With scalar-relativistic Hartree-Fock, we obtain for a single gas-phase pair of neutral Ca atoms (lowest-energy electronic solution found, vs. two non-interacting atoms) (remark: not checked against measurements) an interaction energy (1.1 Å apart) of 71.75 eV, an interaction energy (1.2 Å apart) of 51.94 eV, an interaction energy (1.3 Å apart) of 38.34 eV, an interaction energy (1.4 Å apart) of 28.62 eV, an interaction energy (1.5 Å apart) of 21.49 eV and an interaction energy (1.6 Å apart) of 16.35 eV.
Calculations on a single gas-phase pair of neutral Be and Kr atoms (lowest-energy electronic solution found, vs. two non-interacting atoms) with scalar-relativistic LDA (remark: not checked against measurements) yield an interaction energy (0.35 Å apart) of 895.7 eV, an interaction energy (0.4 Å apart) of 650.5 eV, an interaction energy (0.45 Å apart) of 476.7 eV, an interaction energy (0.5 Å apart) of 355.0 eV, an interaction energy (0.6 Å apart) of 208.8 eV and an interaction energy (0.7 Å apart) of 132.0 eV.
With scalar-relativistic LDA, we obtain for a single gas-phase pair of neutral C and Ge atoms (lowest-energy electronic solution found, vs. two non-interacting atoms) (remark: not checked against measurements) an interaction energy (0.9 Å apart) of 44.67 eV, an interaction energy (1 Å apart) of 25.98 eV, an interaction energy (1.1 Å apart) of 13.82 eV, an interaction energy (1.2 Å apart) of 5.993 eV, an interaction energy (1.3 Å apart) of 1.114 eV and an interaction energy (1.4 Å apart) of -1.772 eV.
With scalar-relativistic ωB97M-V, we obtain for a single gas-phase pair of neutral Si and Nb atoms (lowest-energy electronic solution found, vs. two non-interacting atoms) (remark: not checked against measurements) an interaction energy (1.1 Å apart) of 68.37 eV, an interaction energy (1.2 Å apart) of 43.03 eV, an interaction energy (1.3 Å apart) of 26.90 eV, an interaction energy (1.4 Å apart) of 16.56 eV, an interaction energy (1.5 Å apart) of 9.818 eV and an interaction energy (1.6 Å apart) of 5.182 eV.